compound; symmetry; case; method; remark; result
decomposition of adsorbed Al(CH3CH(CH2)CH3)3Cl to adsorbed Al(CH3CH(CH2)CH3)2Cl and adsorbed CH3CH(CH2)CH3 on NiAl(110) terminated by both Al and Ni; -; -; RPBE//rev-vdW-DF2; only an estimate, as no saddle converged; activation energy from the adsorbed reactant 0.29 eV
monoclinic Ga2O3; -; pair made of N incorporated on the O sublattice and Cl incorporated on the O sublattice, energetically preferred configuration in each charge state; HSE; not checked against measurements; "lowest principal elastic dipole moment at charge 0 (positive sign: defect expands the lattice) 12.8 eV; intermediate principal elastic dipole component, charge 0 (sign convention: positive = expansive) 13.1 eV; largest principal value of the elastic dipole tensor in charge state 0 (positive for lattice expansion) 16.7 eV"
gaseous Si(iBu)F2; -; name: difluoro(isobutyl)silicon; r2SCAN-D4//ωB97X-D3(BJ); not checked against measurements; "IE_v 8.41 eV; adiabatic IP 7.09 eV; vertical electron affinity 0.75 eV; VDE of the anion 2.02 eV"
quartz (SiO2); P3221, no. 154; Cr incorporated on the Si sublattice, q = -2, S = 2, approximate C2 symmetry; HSE; -; "net unpaired spin on all chromium atoms combined 3.68 electrons; net unpaired spin on all oxygen atoms combined 0.30 electrons; net unpaired spin on all silicon atoms combined 0.02 electrons"
clean Si(001)-(2×1) surface; -; band of the antisymmetric Si-Cl stretch of Cl bonded to Si (one mode per cell) at the reacting site after the step SiH2Cl2(g) → SiHCl2* + H* (at the two atoms of one dimer (bare Si and bare Si)), cell covering 2.4 square nanometres; r2SCAN+rVV10; the product may have lower forms; "mean length of the bonds involved in the stretch 2.052 Å; Cartesian interatomic force constant along the bond 14.7 eV/Å²"
Nb; Im-3m; -; PBEsol + Boltzmann transport with electron-phonon scattering; the same calculation in r2SCAN missed its lab check on Hall coefficients for a constant mean free path; "ordinary RH at 295 K (low-field limit, negative if electron-like) 0.776 ×10⁻¹⁰ m³/C; lattice-scattering-limited Hall mobility at 295 K 4.9 cm²/(V s)"
vapor-phase LaI2(OH) splitting into neutral LaI2 and OH fragments; -; -; CCSD(T)//ωB97X-D3(BJ); not checked against measurements; BDE(0 K) 5.60 eV
monoclinic ZrO2; P21/c; interstitial H next to interstitial O, charge 0, spin 1/2, about C1 symmetry, nucleus: Zr with 7 O at 2.04 to 2.30 Å, 2.22 Å from the atom with the most spin; DD-PBE0 on HSE06 geometries; "this charge is never the stable one; the isotropic part is numerically unsure by about 3 MHz; the isotropic part lacks core polarization"; ⁹¹Zr isotropic hyperfine coupling constant 7.17 MHz
amorphous Si3N4 with 4.3 NH2 and 4.3 NH per nm²; -; "reaction [C6H4N3]* + HfCp(NMe2)3 → NMe2* + [C6H4N3]Hf(C5H5)(NMe2)2 (HfCp(NMe2)3 = (cyclopentadienyl)tris(dimethylamido)hafnium) at a full inhibitor layer of benzotriazole (bound by benzotriazole + NH2* → C6H4N3* + NH3; 3.4 per nm²), less one molecule per cell,, 1.16 nm² cell, gas at 10 Pa"; transition-state theory on ωB97M-V//r2SCAN+rVV10; "not checked against measurements; its edge-sharing tetrahedra may be unusually reactive; one patch of a glass that a learned potential made; the slab has a lower form; with estimated vibrations"; "log₁₀ of the net reaction rate per surface site (s⁻¹) at 150 °C, side reactions ignored -20.8; log₁₀ of the net reaction rate per surface site (s⁻¹) at 250 °C, side reactions ignored -18.1; log₁₀ of the net reaction rate per surface site (s⁻¹) at 350 °C, side reactions ignored -16.2"
surface dissociation step AlH3Br* + * → AlH2Br* + H* on Al/Sc-terminated Al3Sc(111); -; -; harmonic transition-state theory on RPBE//rev-vdW-DF2; "the saddle has no imaginary mode on a rigid slab; the saddle is mainly another motion than the bond's breaking"; "200 °C forward rate constant, log10(k/s⁻¹) 12.7; 300 °C forward rate constant, log10(k/s⁻¹) 12.5; 400 °C forward rate constant, log10(k/s⁻¹) 12.4; common logarithm of the rate constant of the back reaction in s⁻¹ per site, at 300 °C and unit coverages 9.1"
cubic Ru; Fm-3m, no. 225; tensile loading in the [100] direction, uniaxial stress state; r²SCAN; "this method missed its lab check; in r2SCAN an instability sets in before the peak"; "ideal tensile strength (first maximum of the true stress) 49.3 GPa; ratio of theoretical strength to Young's modulus (σth/E) 0.145"
Ti3AlC; Pm-3m; r2SCAN structure; r2SCAN + Boltzmann transport with a constant relaxation time; "this method missed its lab check on Hall coefficients for a constant mean free path; the lattice has imaginary phonons at 295 K in one or more functionals"; ordinary RH at 295 K (low-field limit, negative if electron-like) 1.94 ×10⁻¹⁰ m³/C
gas-phase reaction Ga(NiPr2)3 → Ga(NiPr2)2 + NiPr2; -; -; ωB97M-V//PBE0-D3(BJ); not checked against measurements; "bond dissociation enthalpy at 298 K 293.6 kJ mol⁻¹; ΔG (298 K, 1 bar) 223 kJ mol⁻¹; ΔG (500 K, 1 bar) 175 kJ mol⁻¹; ΔG (700 K, 1 bar) 129 kJ mol⁻¹"
otherwise clean Si(001)-2×1 with one C atom in the nearest top site of the same kind that isn't bonded to the site; -; "reaction SiH3* → SiH2* + H* (decomposition of an adsorbed fragment; the group's H moves to a surface Si atom that is three or more bonds from its site, and its Si atom bonds to a surface Si atom that is bonded to its site) at the two atoms of one dimer (Si-SiH3 and Si-H), cell cross-section 2.36 nm² parallel to the surface"; RPBE//r2SCAN+rVV10; "r2SCAN+rVV10 missed its lab check on barriers; a bare dimer is flat rather than buckled in some state; a lower path may exist; a spin crossing wasn't calculated; a structure isn't fully relaxed; its electronic state is in doubt"; Ea 1.17 eV
hexagonal La2O3; P-3m1, no. 164; interstitial H atom, charge state +1, Cs symmetry; r²SCAN; the structure may be metastable in r2SCAN; "bond length r(H–O) in the defect centre 0.972 Å; d(H···O) from the defect H to the closest acceptor it faces 2 Å; net μ_spin 0 μB"
fluorinated m-HfO2(-111) (18.3 F/nm²) with adsorbed WCl6; -; molecularly adsorbed at 0.76 per nm²; RPBE-D3//r2SCAN+rVV10; "not checked against measurements; the surface is metastable, as it has a lower form"; adsorbate binding energy Eb (more negative = stronger binding) -0.44 eV